{"formula": "cubic pyrochlore Ca2Nb2O7", "xc": "r²SCAN", "net moment [μB per atom]": 0.0}
{"formula": "Chevrel-phase Mo3S4(3-1-21) slab", "xc": "r²SCAN", "work function [eV]": 5.4}
{"formula": "tetragonal SrRuP(001) slab", "sg": "P4/nmm", "case": "slab: large", "xc": "RPBE", "adsorption energy of CO by RPBE [eV]": -1.15}
{"formula": "Sr3CuZr4(AsO4)8", "sg": "P1", "xc": "GGA-PBEsol", "shear modulus [GPa]": 30, "Young's modulus [GPa]": 75}
{"formula": "LiZn2AlSe4", "sg": "I-42m", "case": "(110) surface", "xc": "r²SCAN", "adsorption energy of whole H2 in r2SCAN [eV]": -0.14}
{"formula": "Ba7CdSn12O32", "sg": "Cm", "xc": "r2SCANh", "volume [Å³ per atom]": 16}
{"formula": "La4AuO4I3", "sg": "Amm2", "xc": "the RPA on parting layers (on PBEsol's orbitals, with r2SCAN+rVV10's spacing and relaxation)", "exfoliation energy by the RPA [meV/Å²]": 13.1}
{"formula": "monoclinic Zn16CrW7O32", "sg": "C2", "xc": "r2SCAN+U", "energy of formation [eV per atom]": -1.7}
{"formula": "TmAsS", "sg": "Pnma", "case": "(100) surface", "xc": "RPBE", "adsorption energy of N by RPBE [eV]": 2.20}
{"formula": "Ta5W2", "sg": "R-3m", "xc": "r²SCAN", "net moment [μB per atom]": 0.0}
{"formula": "Mg4CuIn3", "sg": "P4/mmm", "xc": "r²SCAN", "energy of the cheapest swap of two unlike atoms [eV]": 0.28}
{"formula": "kesterite Ag2ZnSnTe4", "xc": "the study of doping limits (r2SCAN+rVV10, against HSE06's band edges)", "n-type doping limit below the conduction-band bottom [eV]": 0.28, "p-type doping limit above the valence-band top [eV]": -0.04, "lower doping limit [eV]": -0.04}
{"formula": "orthorhombic Co2(AsO4)(OH)", "sg": "Pnnm", "case": "(101) surface plane", "xc": "r2SCAN+U", "adsorption energy of H on an anion [eV]": 0.67}
{"formula": "monoclinic Nb5Bi", "sg": "C2/m", "xc": "r²SCAN", "bulk modulus [GPa]": 164}
{"formula": "orthorhombic Ba2GeN", "sg": "Pnma", "xc": "r2SCAN+rVV10", "remark": "the magnetic order is undecided", "net moment [μB per atom]": 0.1}
{"formula": "tetragonal Ba4In2Te2Se5", "sg": "P4/mbm", "case": "substitutional Zn impurity at the In site", "xc": "the study of a defect (r2SCAN+rVV10, against HSE06's band edges, with one trapped carrier's self-interaction removed)", "defect's formation energy in mid-gap, under the growth that favours it [eV]": -0.09}